DFT results

The (010) surface of Ta2O5 (space group Pmmn) (13.1 Å film) was studied in DFT-PBE, where its valence band maximum below the vacuum level equals 5.60 eV. Within vdW-DF-C09, the (0001) face of β-Si₃N₄ (4.4-Å-thick slab) is found to have a valence band maximum below the vacuum level of 5.88 eV. Within HSEsol, the (112̄0) face of PbSnSTe (space group R3m, no. 160) (6.6-Å-thick slab) is found to have a valence band maximum below the vacuum level of 4.80 eV. The (110) face of In-Bi compound InBi (space group F4̄3m, no. 216) (9.7-Å-thick slab) was studied in DFT-PBE, where its valence band maximum below the vacuum level equals 4.15 eV. The (11-20) surface of RbLaO2 (space group R-3m) (7.5 Å film) was studied in DFT-PBE, where its valence band maximum below the vacuum level equals 3.21 eV. The (0001) face of hexagonal diamond (C) (6.2 Å thick hydrogen-passivated film) was studied in r2SCAN+D3(BJ), where its valence band maximum below the vacuum level equals 3.60 eV. A sheet of tungsten molybdenum oxide WMoO₆ (space group Pmc2₁, no. 26) (2-layer-thick film) was studied in RPBE (remark: doubtful), where its valence band maximum below the vacuum level equals 8.64 eV. Within HSE06@PBE, the (112̄0) face of AlBN₂ (space group R3m, no. 160) (5.7-Å-thick slab) is found to have a valence band maximum below the vacuum level of 6.22 eV. Within DFT-PBEsol, a sheet of SnGe₃S₅Se₃ (remark: doubtful) is found to have a valence band maximum below the vacuum level of 5.71 eV. Within DFT-PBEsol, the (001) face of rock-salt AlN (6.1-Å-thick slab) is found to have a valence band maximum below the vacuum level of 4.94 eV. When AlN (P63mc) is measured, the ionisation energy is 9.5 eV (air-exposed epitaxial film, unchanged after sputter and anneal, synchrotron ARUPS). The (112̄0) face of GaLiAsI (space group R3m, no. 160) (8.3-Å-thick slab) was studied in PBE+D3, where its valence band maximum below the vacuum level equals 5.09 eV. Within DFT-PBE, the (100) face of SiO₂ (space group P2₁, no. 4) (4.4-Å-thick slab) is found to have a valence band maximum below the vacuum level of 8.33 eV. Experiment gives SiO2 (amorphous) an ionisation energy of 9.4 eV. The (100) face of Cd₃S₂Se (space group Imm2, no. 44) (8.4-Å-thick slab) was studied in DFT-r2SCAN, where its valence band maximum below the vacuum level equals 6.17 eV. The (11-20) surface of CdHgSTe (space group P3m1) (6.7 Å film) was studied in r2SCAN+D4, where its valence band maximum below the vacuum level equals 5.82 eV. The (112̄0) face of gallium vanadium carbide GaVC₂ (space group P6₃mc, no. 186) (6.6-Å-thick slab) was studied in revPBE, where its valence band maximum below the vacuum level equals 3.90 eV. The (112̄0) face of scandium indium nitride ScInN₂ (space group P3m1, no. 156) (8.9-Å-thick slab) was studied in DFT-PBE, where its valence band maximum below the vacuum level equals 4.59 eV.